ωB97M-V//ωB97X-D3(BJ) run on gas-phase dissociation BCl2(StBu)⁺ → BCl(StBu) + Cl⁺ (remark: not checked against measurements) finished: dissociation energy at 0 K = 8.89 eV
transition-state theory on rev-vdW-DF2//r²SCAN+rVV10 (no better than guessing on published processes) run on bare W(110) surface versus an amorphous Si3N4 surface with 4.3 NH2 per nm² and 4.3 NH per nm², initial uptake of MoCl5 after the inhibitor C6H6 (100 Pa; a full layer wherever it stays), precursor at 10 Pa (remark: this method missed its lab check on sticking probabilities; first steps on ideal surfaces, not a film's selectivity; one patch of a glass that a learned potential made; the slab has a lower form; this approach missed its lab check on selectivity; uptake on Si3N4 may be too high; uptake on W(110) is rough) finished: log10 of the uptake rate ratio of W(110) to Si3N4 at 250 °C = -4.7, log10 of the uptake rate ratio of W(110) to Si3N4 at 400 °C = -4.5
B3LYP-D4/C-PCM run on second transition state in the aqueous cleavage of the Zn-O bond of Zn(OH)(H2O)2-OZn(OH)(H2O)2 (a cluster model of an oxide of In, Ga, Zn or Sn, such as IGZO or ITO) by Cl⁻, 3 further explicit waters, etchant at 1 mol/L, a path on which the metal first binds the new group; at this point: Zn-O breaks and H transfer finished: length of the Zn–O bond to the leaving group = 2.824 Å, abs(ν_imag) = 77 cm^-1
r²SCAN-D4/SMD//B3LYP-D4 with no outer waters and a literature proton hydration energy run on aqueous protolysis reaction [Fe(H2O)6]³⁺ ⇄ [Fe(OH)(H2O)5]²⁺ + H⁺ (remark: the same calculation in ωB97M-V/SMD missed its lab check; the method's mean absolute error on like measurements is 4.0 log units) finished: pK_a at 25 °C = -8.7